RaTiS3 (P63/mmc)
functional: r²SCAN+rVV10
G-modulus: 17 GPa
elastic modulus: 45 GPa

CuPd2Co (P-6m2)
functional: DFT (r2SCAN)
G-modulus: 62 GPa
elastic modulus: 166 GPa

γ-Ca3P2O8
functional: DFT (r2SCAN)
G-modulus: 49 GPa
elastic modulus: 129 GPa
experimental value: Ca3P2O8 (β, R3c): Young's modulus 130 GPa (ceramic, fully dense, ultrasonic)

In3As2P (I-4m2)
functional: r²SCAN+rVV10
G-modulus: 30 GPa
elastic modulus: 78 GPa

Tm15H4O15F11 (P3m1)
functional: DFT (r2SCAN)
G-modulus: 66 GPa
elastic modulus: 171 GPa

beta′-RuTa
functional: DFT (r2SCAN)
G-modulus: 80 GPa
elastic modulus: 218 GPa
experimental value: Young's modulus 250 GPa (L1_0)

Nb2Hf2Ba3KO12 (P4/mmm)
functional: r²SCAN+rVV10
G-modulus: 111 GPa
elastic modulus: 278 GPa

Ag2SiO3 (P2_1/c)
functional: DFT (r2SCAN)
G-modulus: 18 GPa
elastic modulus: 49 GPa